DFT results

| Crystal | Symmetry | Theory | Result |
|---|---|---|---|
| V$_4$WRu | Cmmm | DFT (r2SCAN) | mean Bader charge (V) 0.56 e; mean Bader charge (W) -0.81 e; mean Bader charge (Ru) -1.44 e |
| AgNiFeF$_6$ | P$\bar{3}$1c | r²SCAN+U | mean Bader charge (Ag) 0.86 e; mean Bader charge (Ni) 1.49 e; mean Bader charge (Fe) 2.12 e; mean Bader charge (F) -0.74 e |
| Co$_6$NiRh | P$\bar{6}$m2 | DFT (r2SCAN) | mean Bader charge (Co) 0.12 e; mean Bader charge (Ni) -0.17 e; mean Bader charge (Rh) -0.57 e |
| Rb5LiBi2 | P63/mmc | r²SCAN+rVV10 | mean Bader charge (Rb) 0.68 e; mean Bader charge (Li) 0.83 e; mean Bader charge (Bi) -2.12 e |
| NiRhBi$_6$ | C2/m | r²SCAN+rVV10 | mean Bader charge (Ni) -0.24 e; mean Bader charge (Rh) -0.58 e; mean Bader charge (Bi) 0.14 e |
| Y2PtGe2 | P4/mbm | DFT (r2SCAN) | mean Bader charge (Y) 1.56 e; mean Bader charge (Pt) -1.43 e; mean Bader charge (Ge) -0.85 e |
| CsNa(BF4)2 | R-3 | DFT (r2SCAN) | mean Bader charge (Cs) 0.96 e; mean Bader charge (Na) 0.92 e; mean Bader charge (B) 2.52 e; mean Bader charge (F) -0.86 e |
| Ba3ScP3 | P21/c | r²SCAN+rVV10 | mean Bader charge (Ba) 1.33 e; mean Bader charge (Sc) 1.62 e; mean Bader charge (P) -1.88 e |
| PbMn$_2$SnO$_8$ | Cmmm | r²SCAN+U | mean Bader charge (Pb) 2.25 e; mean Bader charge (Mn) 2.06 e; mean Bader charge (Sn) 2.62 e; mean Bader charge (O) -1.12 e |
| Ac2NHTe | I-4m2 | DFT (r2SCAN) | mean Bader charge (Ac) 1.95 e; mean Bader charge (N) -1.85 e; mean Bader charge (H) -0.69 e; mean Bader charge (Te) -1.37 e |
| BaCuBi$_3$ | Pmn2$_1$ | r²SCAN+rVV10 | mean Bader charge (Ba) 1.24 e; mean Bader charge (Cu) -0.17 e; mean Bader charge (Bi) -0.36 e |
| Sc$_4$NbCo$_5$ | P4/mmm | DFT (r2SCAN) | mean Bader charge (Sc) 1.43 e; mean Bader charge (Nb) 0.90 e; mean Bader charge (Co) -1.33 e |
| Sn$_2$Ta$_2$O$_7$ | Fd$\bar{3}$m | DFT (r2SCAN) | mean Bader charge (Sn) 1.51 e; mean Bader charge (Ta) 3.03 e; mean Bader charge (O) -1.30 e |
| RhV$_2$S$_6$ | C2/m | r²SCAN+rVV10 | mean Bader charge (Rh) 0.33 e; mean Bader charge (V) 1.56 e; mean Bader charge (S) -0.57 e |
| Cu3Co3Te8 | R-3m | DFT (r2SCAN) | mean Bader charge (Cu) 0.19 e; mean Bader charge (Co) 0.19 e; mean Bader charge (Te) -0.14 e |
| Hf$_6$MoSb$_2$ | P$\bar{6}$2m | DFT (r2SCAN) | mean Bader charge (Hf) 0.98 e; mean Bader charge (Mo) -2.21 e; mean Bader charge (Sb) -1.83 e |